Simulation summary

crystal & symmetry & case & method & result \\
\hline
MgNiBi & F-43m & on the lattice of MgNiSb & r²SCAN & density of electronic states g(E) within roughly 0.2 eV on either side of the Fermi level 0.423 states/eV per atom; mean Fermi velocity ⟨v$_{F}$⟩ 7.702 10⁵ m/s; largest on-site spin moment 0.000 μ_B \\
LaMg$_{2}$ & Fd$\bar{3}$m, cubic & - & GGA-PBE & density of electronic states g(E) within roughly 0.2 eV on either side of the Fermi level 0.907 states/eV per atom \\
TaZrC$_{2}$ & P4/mmm, tetragonal & - & GGA-PBEsol & density of electronic states g(E) within roughly 0.2 eV on either side of the Fermi level 0.283 states/eV per atom; mean Fermi velocity ⟨v$_{F}$⟩ 7.426 10⁵ m/s; G$_{Hill}$ 211.9 GPa; E$_{VRH}$ 511.1 GPa; elastic tensor component C$_{11}$ 547.4 GPa; elastic tensor component C$_{12}$ 196.8 GPa \\
CaC2-type LuC2 & I4/mmm & - & vdW-DF-cx & density of electronic states g(E) within roughly 0.2 eV on either side of the Fermi level 0.230 states/eV per atom; mean Fermi velocity ⟨v$_{F}$⟩ 10.23 10⁵ m/s \\
TiTa$_{3}$C$_{4}$ & P4/mmm, tetragonal & - & GGA-PBE & density of electronic states g(E) within roughly 0.2 eV on either side of the Fermi level 0.334 states/eV per atom \\
dibarium nitride & R$\bar{3}$m, rhombohedral & (0001) biaxial strain, ε = +1.2% & r²SCAN & density of electronic states g(E) within roughly 0.2 eV on either side of the Fermi level 0.491 states/eV per atom; mean Fermi velocity ⟨v$_{F}$⟩ 3.279 10⁵ m/s; isotropically averaged Drude plasma energy 2.106 eV; intraband plasma frequency ω$_{p}$ (E ∥ ab) 2.563 eV; ħω_p,c 0.411 eV; directionally averaged resistivity–mean free path product 42.21 10⁻¹⁶ Ω m² \\
Ga$_{2}$Au & Fm$\bar{3}$m, cubic & - & GGA-PBE & density of electronic states g(E) within roughly 0.2 eV on either side of the Fermi level 0.327 states/eV per atom; mean Fermi velocity ⟨v$_{F}$⟩ 11.16 10⁵ m/s \\
LaMg & Pm$\bar{3}$m, cubic & in the unit cell of MgY & r²SCAN & density of electronic states g(E) within roughly 0.2 eV on either side of the Fermi level 0.873 states/eV per atom; mean Fermi velocity ⟨v$_{F}$⟩ 4.414 10⁵ m/s; isotropically averaged Drude plasma energy 4.338 eV; directionally averaged resistivity–mean free path product 13.22 10⁻¹⁶ Ω m² \\